First-principles data

Calculations on PbHfF6 (#148) with r2SCAN yield a calculated E_gap of 6.24 eV. Calculations on LaThTaO6 (#150) with r2SCAN yield an electronic dielectric constant of 4.30, a lowest Γ-point optical vibrational wavenumber of 45 cm^-1, a highest zone-centre phonon wavenumber with the longitudinal-optical (LO) correction of 748 cm^-1 and a mean infrared-active phonon frequency of 104 cm^-1. With r2SCAN+rVV10, we obtain for NaYCl4 (#13) a formation energy from the elements of -2.51 eV per atom. Calculations on MoTcSb (#216) with r2SCAN yield a density of 9.15 g/cm^3, an energy of cohesion of 4.78 eV per atom and a DOS at E_F of 0.19 per eV per atom. As measured, PbI2 (P-3m1) has a refractive index of 2.7. Calculations on PbI2 (lead diiodide) (#164) with LDA, of the electrons alone yield a refractive index of 2.650 and a n_max − n_min of 0.286. With r2SCAN, we obtain for NaNbO2 (#194) a conduction-band effective mass of 1.56 m_0. Calculations on Ti3Pd5 (#123) with r2SCAN, from the optical spectrum yield a free-carrier plasma energy of 3.76 eV. With r2SCAN, we obtain for KGa2Sn2 (I4/mmm) a magnetization M of 0.00 μB/atom. Calculations on K3Cu4Se4 (#12) (wavelength: 633, thickness: 10) with r2SCAN, from the optical spectrum yield a free-carrier plasma energy of 2.13 eV. Calculations on Zn2VPO6 (#146) with r2SCAN+U (remark: the magnetic order is undecided) yield a largest local moment of 1.55 μB, a saturation magnetisation μ_0M_s of 0.26 T and a lowest energy among non-FM spin configurations, referenced to FM of 0.0 meV per magnetic atom. Calculations on Li4RuGe (Immm) with r2SCAN yield a mean atomic volume of 13.8 Å^3/atom. With r2SCAN+rVV10, we obtain for AgAsS2 (#15) (remark: without LO-TO splitting) a highest-frequency Γ mode without LO–TO splitting of 362 cm^-1. With r2SCAN, we obtain for CsWF7 (cesium heptafluorotungstate(VI)) (#205) a magnetization M of 0.00 μB/atom. Calculations on half-Heusler TiPtSn with r2SCAN yield a density of 10.14 g/cm^3, a formation energy ΔE_cp relative to the most competing phases of -260 meV per atom and an energy of cohesion of 5.48 eV per atom. Calculations on KSn (#15) (temperature: 300) with Boltzmann equation in PET-MAD, on a structure that the potential relaxed and DFT didn't yield a Tr(κ_L)/3 at 300 K (BTE, ML interatomic potential) of 0.36 W/(m K), a largest eigenvalue of the κ_l tensor at 300 K (MLIP + BTE) of 0.43 W/(m K), a lowest directional lattice thermal conductivity at 300 K from the Boltzmann transport equation with a machine-learning interatomic potential of 0.29 W/(m K), a κ_L anisotropy (max/min) at 300 K from the phonon BTE with an ML potential of 1.48, a directionally averaged lattice thermal conductivity κ_L of the isotopically pure crystal at 300 K from the phonon BTE with an ML potential of 0.36 W/(m K) and an avg. phonon linewidth/frequency (300 K, BTE, ML potential) of 5.8 %. With r2SCAN+rVV10, we obtain for Na5BaPbBi (#160) a formation energy from the elements of -0.43 eV per atom. Calculations on KThP3O10 (#19) with r2SCAN yield a magnetization M of 0.00 μB/atom. Calculations on TlTaSe2 (#187) with r2SCAN+rVV10, from the optical spectrum yield a free-carrier plasma energy of 3.84 eV. With an optimally tuned hybrid (PBE-based), we obtain for KTlCl2 (#225) a tuned short-range Hartree–Fock exchange fraction of 40.1 % and a Wannier function spread (tuning orbital) of 2.47 Å². With r2SCAN+rVV10, we obtain for 3R β-diindium triselenide a lowest Γ-point optical vibrational wavenumber of -67 cm^-1 and a highest zone-centre phonon wavenumber with the longitudinal-optical (LO) correction of 214 cm^-1. With HSE06, we obtain for spinel cadmium orthosilicate a formation energy from the elements of -1.77 eV per atom. Calculations on Mn2I3Br (P3m1) with r2SCAN+rVV10 yield a DOS effective mass of electrons m_de of 4.12 m_0, a minimum directional electron effective mass of 0.90 m_0, a vertical energy gap from the conduction band edge to the next band up of 0.93 eV, a hole DOS mass of 2.33 m_0, an effective hole mass m_h* along the direction of smallest mass of 1.09 m_0 and an energy separation between the highest and second-highest valence bands at the VBM k-point of 0.00 eV. With PBEsol, we obtain for PbIn2Zr2O4 (P-3m1) a formation energy from the elements of -2.06 eV per atom. With r2SCAN, we obtain for Ca3Y2Sc3Al4 (#123) a magnetization M of 0.06 μB/atom.